DFT results

compound & symmetry & case & theory & remark & result \\
\hline
the reaction Al(CH3)3* → Al(CH3)2* + CH3* on Al-terminated θ-CuAl2(001) precovered with 3.8 (Cp) per nm² & - & 1.83 nm² cell & harmonic transition-state theory on optB88-vdW//rev-vdW-DF2 & the same calculation in rev-vdW-DF2 missed its lab check on clean surfaces' barriers; the surface itself rearranges; an adsorbed state may be short-lived; the barrier may be far too high, as the path may not begin at the reactant's lowest pose; the layer rearranges into a higher form than its reference, and a lower one may exist; the search may have missed a lower arrangement of the layer & 300 °C reverse rate constant per site at unit coverages, log10(k/s⁻¹) 8.6 \\
Re & P63/mmc & Mn migration by the vacancy mechanism, on Re's site, paired with a vacancy of Re & RPBE on r2SCAN geometries & not checked against measurements & 3D migration barrier 1.52 eV; energy of the highest solute–vacancy exchange transition state above the lowest-energy solute–vacancy pair 1.18 eV; binding energy of the solute–vacancy pair (positive values mean binding) 0.08 eV \\
antipolar orthorhombic (Pbca) Hf0.5Zr0.5O2 with Sr on 6.25% of the cation sites and W on 6.25% of the cation sites & - & stress-free, one quasi-random Hf14Zr14Sr2W2O64 cell & PBEsol & not checked against measurements & ΔE relative to the polar Pca2_1 phase -12.2 meV per formula unit \\
GeSe$_2$ (amorphous) & - & one HF molecule & transition-state theory on r2SCAN+rVV10 & not checked against measurements; a learned potential made the glass; may hold only below about 10^4 Pa; uncertain by an order of magnitude or more; a real film may be far more permeable; in some cells a lower path may be missing, or what the saddle joins is unconfirmed, or the top is approximate, as no saddle converged & log10 permeability in mol/(m s Pa) at 25 °C (dilute-gas limit, median of 5 cells) -15.0 \\
Ge(001)-(2×1):Cl surface, apart from the reacting sites & - & reaction SbH3(g) → SbH2* + H* (dissociative adsorption) at the two atoms of one dimer (bare Ge and bare Ge), cell cross-section 2.56 nm² parallel to the surface & rev-vdW-DF2//r2SCAN+rVV10 & not checked against measurements & binding energy before reaction (negative if bound) -1.08 eV; overall reaction energy, from the separated reactants to the product -1.76 eV \\
HfAl$_2$O$_5$ (amorphous) & - & reaction Hf-O + HBr → Hf-Br + H-O of one molecule with one Hf-O bond, one scissile bond of 2.04 Å chosen for a low-energy transition state and product, 7 O around the attacked Hf, 3 Hf around the leaving O at 99° and 111° to the scissile bond & r2SCAN+rVV10 & a learned potential made the glass; other bonds change too; the molecule falls apart with no barrier & ΔE$_{ZPE}$ for the reaction (starting from the free gas and the empty glass) 0.18 eV \\
titanium disilicide & Cmcm & (100) face, C49-type (a < c < b setting), 15.9 Å-thick slab, p(1×1) relaxation, cleavage splitting one atomic layer between both surfaces, terminations of 1 Ti + 1 Si and 1 Ti + 3 Si per cell, on the 1 Ti + 1 Si termination, Si at 1.52 Å depth below the topmost atom & r2SCAN & r2SCAN probably overstates the clean faces' magnetism & vertical shift from the bulk lattice site (positive towards the vacuum) 0.18 Å; lateral atomic relaxation from the bulk-truncated position 0.11 Å; Bader charge -0.42 e; closest Si–Si separation 2.373 Å; atomic moment μ$_{at}$ 0.00 μ_B \\
Ta atom dissolved interstitially in amorphous Ta$_{40}$W$_{35}$Si$_{25}$ & - & geometry-optimized from the largest cavities, site average & PBEsol on r2SCAN geometries & the same calculation in r2SCAN missed its lab check; a learned potential made the glass; other atoms move most in some hops; some hops don't start from their lowest state; the glass settled further at some sites; single hops understate the barrier to diffusion & single-hop diffusion barrier, easiest hop 1.47 eV \\
TiTaN$_2$ & I4$_1$/amd & Bi$_\text{Ta}$ center, alloy with ordered site occupancies & r2SCAN & not checked against measurements & solution energy of Bi relative to bulk Bi and bulk Ta 7.14 eV \\
corundum (alumina) & - & Mo$_\text{Al}$ center, charge +2, spin 1/2, about C1 symmetry, nucleus: Al with 6 O at 1.85 to 1.98 Å, 3.57 Å from the atom with the most spin & DD-PBE0 on HSE06 geometries & - & ²⁷Al quadrupolar coupling constant -1.76 MHz; spin density integrated over the atom's Voronoi cell 0.003 electrons \\
hexagonal lanthanum oxide & - & Zr$_\text{La}$–V$_\text{O}$ center, charge 0, spin 1/2, on the O site with 4 La at a mean 2.39 Å, about Cs symmetry, nucleus: La with 7 O at 2.37 to 2.77 Å, 5.04 Å from the atom with the most spin & HSE06 & hardly checked against measurements for such a metal; this charge is never the stable one; the orbital term is left out, and may be large; the isotropic part lacks core polarization & A$_{iso}$(¹³⁹La) -8.35 MHz; ¹³⁹La dipolar hyperfine term A$_{dip}$ (A∥ = A$_{iso}$ + 2A_dip) 1.88 MHz \\
indium gallium oxide (amorphous, 1 In per 2 Ga) & - & O atom (bonded to 3 Ga at 1.87 to 1.97 Å), quenched sample no. 8, free of defects & r2SCAN & such values missed their lab check; a learned potential made the glass & oxygen-17 quadrupolar coupling C_Q 6.48 MHz; asymmetry parameter η of the electric field gradient tensor 0.14 \\
gaseous Sb(tBu)Cl2 & - & name: (tert-butyl)dichloroantimony & ωB97X-D3(BJ) & - & central atom–ligand distance d(Sb–C) 2.154 Å; central atom–ligand distance d(Sb–Cl) 2.339 Å; C-Sb-Cl bond angle 96 deg; Cl–Sb–Cl valence angle 98 deg \\
argutite (germanium dioxide) & - & Cd$_\text{Ge}$ center, charge 0, spin 1, about D2h symmetry, nucleus: O with 2 Ge at 1.84 Å and 1 Cd at 2.04 Å, 2.04 Å from the atom with the most spin, mean of 2 alike & PBEsol on HSE06 geometries & not a gapped ground state in this method & a$_{iso}$(¹⁷O) -20.8 MHz; anisotropic ¹⁷O hyperfine coupling constant b (A∥ = a + 2b) -11.3 MHz; ¹⁷O quadrupole coupling constant 8.13 MHz; spin density integrated over the atom's Voronoi cell 0.141 electrons \\
Cl at the coincidence interface of Mo(110) with two sheets of graphene & - & solute density one per 1.12 nm², 16:22 coincidence cell, 6.2° rotation, graphene strained by -0.1% and -2.6% & rev-vdW-DF2 & the same calculation in r2SCAN missed its lab check; an idealized interface, with no sites tried inside the graphene; a lower, rearranged form isn't counted & ΔW$_{sep}$ per solute atom (Rice-Wang), solute on the Mo fracture surface, negative for embrittlement -2.56 eV \\
H-terminated 4H-SiC(11$\bar{2}$0) & - & reaction NH3(g) + H* → NH2* + H2(g) (exchange with a surface group; the two bonds swap partners) at a surface Si atom, calculated in a cell of 1.07 square nanometers & transition-state theory on r2SCAN+rVV10 & not checked against measurements & log10 of the barrier-crossing rate in s⁻¹ per vacant site from the gas phase at 1100 °C and 1 Torr -4.5; log10 of the barrier-crossing rate in s⁻¹ per vacant site from the gas phase at 1350 °C and 1 Torr -3.3; log10 of the barrier-crossing rate in s⁻¹ per vacant site from the gas phase at 1600 °C and 1 Torr -2.3 \\
gas-phase reaction NbCl5(NCMe) → NbCl5 + MeCN & - & NCMe: acetonitrile & a collision-limit estimate on r2SCAN-D4//PBE0-D3(BJ) & not checked against measurements & log10 k$_∞$ (s⁻¹), upper bound, 200 °C 9.8; log10 k$_∞$ (s⁻¹), upper bound, 300 °C 11.1; log10 k$_∞$ (s⁻¹), upper bound, 400 °C 12.0 \\
bcc tungsten & - & Pd$_\text{W}$–V$_\text{W}$ center, at the global minimum of its migration energy profile & RPBE & the same calculation in PBEsol missed its lab check & lowest principal value of the force dipole tensor (positive when it dilates the crystal) -13.7 eV; P$_2$, elastic dipole tensor eigenvalue with P$_1$ ≤ P$_2$ ≤ P$_3$ (positive for expansion) -10.7 eV; elastic dipole tensor, max. principal value (> 0 for expansion) -10.7 eV \\
tetragonal strontium titanate & - & Co$_\text{Ti}$ center, charge -2, spin 3/2, about Ci symmetry, nucleus: Ti with 6 O at 1.81 to 2.05 Å, 3.86 Å from the atom with the most spin, mean of 4 alike & DD-PBE0 on HSE06 geometries & hardly checked against measurements for such a metal; some of the distortion may be the host's own & A$_{iso}$(⁴⁷Ti) -1.25 MHz; ⁴⁷Ti anisotropic hyperfine coupling b (A∥ = a + 2b) -0.22 MHz \\
HZO & Pc & C$_\text{O}$–Ta$_\text{Hf}$ center, ordered alloy, lowest-energy configuration for each charge state & r2SCAN & its two charges lie on unlike sites or axes; not checked against measurements & charge-state transition level (3+/-) referenced to the VBM 2.02 eV; pressure coefficient of the (+3/-1) charge transition level with respect to the valence band edge -2 meV/GPa; linear pressure coefficient of E$_{CBM}$ − ε(+3/-1) 15 meV/GPa \\
Si$_{36}$O$_{75}$H$_6$ model of amorphous SiO$_2$ with a 1:6 OH-to-Si ratio & - & reaction Si-OH + HBr → Si-Br + H2O of one molecule with one Si-OH bond, local geometry of one 1.62 Å bond selected for an energetically low transition state: target Si linked to 4 O, outgoing O to 1 H and 1 Si at 124° relative to the reacting bond & rev-vdW-DF2 on r2SCAN+rVV10 geometries & barely checked against measurements; the glass is a bond-switching model; probably about 0.2 eV too low, to judge by coupled cluster on molecules & E(TS) − E(free molecule) − E(empty glass) 0.78 eV; barrier height from the molecule's lowest-energy configuration adjacent to the bond 0.72 eV \\
elementary step HCOOH* → HCOO* + H* on EtCp-covered Ir(211) (1.6 EtCp nm⁻²) & - & 1.82 nm² of surface per periodic cell & optB88-vdW//rev-vdW-DF2 & the same calculation in rev-vdW-DF2 missed its lab check on clean surfaces' barriers; any barrier to entering the layer is left out & apparent activation energy relative to the gas-phase reactant -1.01 eV \\
fluorinated bixbyite Y$_2$O$_3$(111) at a bridging F coverage of 3.1 nm⁻² & - & surface Y atom (bonded to 5 O, and to O of the adsorbate; 1.4 Å below the adsorbate-free surface's top heavy atom; one of 3 alike) beside reacted acetic acid (split into C2H3O2 (on Y) and H (on O)), adsorbed at an areal density of 0.52/nm² & PBEsol ΔSCF on r2SCAN+rVV10 geometries & its lab check passed, but had no case like this; its calibration, in a metal, may not carry over; other products may be lower; less sure for a transition metal in a compound & Y 3d5/2 BE (vs. E$_{vac}$ of the adsorbate-free surface, one-point calibration to experiment) 161.32 eV \\
reaction Ni(iPr-dad)2* → Ni(iPr-dad)* + iPr-dad* on Ni/Si-terminated NiSi(111) precovered with 2.6 H per nm² & - & 1.54 nm² cell, iPr-dad: 1,4-diisopropyl-1,4-diazabutadiene & harmonic transition-state theory on RPBE//rev-vdW-DF2 & the layer rearranges into a higher form than its reference, and a lower one may exist; any barrier to entering the layer is left out; DFT didn't follow the whole path; the saddle is mainly another motion than the bond's breaking; may be too fast, as any rise to the separated fragments isn't counted & log10(s$_r$) at 300 °C, with s$_r$ the reactive sticking coefficient without blocking by the layer -27.9 \\
V_C near the interface of SiO$_2$ on polar 4H-SiC surfaces (interface model 3) & - & 4H-SiC(0001)/SiO$_2$, Si face, interface 1, 1.2 Å inside the SiC, site coordination 4 Si & HSE06 & one site in one model; a metastable level; the defect moves or rebonds away from this site; this method missed its lab check & vertical (+2 → +1) level relative to the valence band maximum of 4H-SiC 2.26 eV; energy gained by relaxing the defect in charge state +1 from the geometry of charge state +2 0.75 eV; vertical (+1 → +2) level relative to the valence band maximum of 4H-SiC 0.56 eV; energy gained by relaxing the defect in charge state +2 from the geometry of charge state +1 0.95 eV; configuration coordinate displacement ΔQ for the +2/+1 transition 2.2 amu^½ Å \\
gold & Fm$\bar{3}$m & La_Au at the (111) intrinsic stacking fault & RPBE on rescaled r2SCAN geometries (VASP) & not checked against measurements & segregation energy at the site closest to the fault plane (negative = bound) -0.105 eV \\
α-cristobalite SiO$_2$(101) with a single-silanol density of 4.9 nm⁻² & - & band of the bend of OH bonded to Si (one mode per cell) at the reacting site after the step O-HfCl(OH)2* + H2O → O-Hf(OH)3* + HCl (earlier: HfCl4 binds at O-H and loses Cl as HCl, then H2O replaces the grafted group's Cl with OH, releasing HCl (twice)), cell covering 1.6 square nanometres & rev-vdW-DF2 & not checked against measurements; the product may have lower forms & IR intensity per cell with the field normal to the surface 24 km/mol \\
Al$_8$SbAs$_7$ & F$\bar{4}$3m & Zn$_\text{i}$ center, alloy with ordered site occupancies & HSE06 & a lower state may be missing; a charge may not be stable; this method missed its lab check & charge-state transition level (2+/+) referenced to the VBM 0.95 eV; charge-state transition level (2+/+) under the CBM 0.72 eV; charge-state transition level (+/0) referenced to the VBM 1.13 eV; charge-state transition level (+/0) under the CBM 0.53 eV \\
divanadium nitride & P$\bar{3}$1m & tin impurity atoms dissolved, rich limits from the elemental reference phases or the onset of spontaneous vacancy formation, neglecting secondary compound phases & optB86b-vdW on r2SCAN geometries & the same calculation in r2SCAN missed its lab check; this route is in doubt & equilibrium E$_a$ for V-vacancy-assisted diffusion from the ground-state site, V-rich 5.05 eV; activation energy for V-vacancy-mediated diffusion at equilibrium under N-rich conditions, referenced to the most stable site 3.41 eV \\
Al(CH3)2Cl adsorbed on Al/Sc-terminated Al3Sc(111) precovered with 2.5 (MeCp) per nm² & - & 2.03 nm² of surface per periodic cell & r2SCAN+rVV10//rev-vdW-DF2 & the same calculation in rev-vdW-DF2 missed its lab check on clean surfaces; the surface itself rearranges; the layer rearranges into a higher form than its reference, and a lower one may exist; an adsorbed state may be short-lived; may include a further rebuilding of the surface; the clean surface's cell may differ in width & adsorption energy penalty vs. the clean surface (positive = weaker binding) 0.45 eV \\
Al(C$_2$H$_5$)$_3$/Al$_3$Ti(110) (Al termination, CH$_3$CH(CH$_3$)O precoverage 2.9 nm⁻²) & - & 1.4 nm² of surface per periodic cell & rev-vdW-DF2 & this method missed its lab check on clean surfaces; an adsorbed state may be short-lived & binding energy to the surface (negative if bound) -1.01 eV \\
Y atom dissolved interstitially in amorphous Ni$_{55}$W$_{45}$ & - & geometry-optimized from the largest cavities, site average & RPBE on r2SCAN geometries & not checked against measurements; a learned potential made the glass; other atoms move most in some hops & dissolution energy at the saddle point of the lowest-barrier hop, relative to bulk Y 2.86 eV \\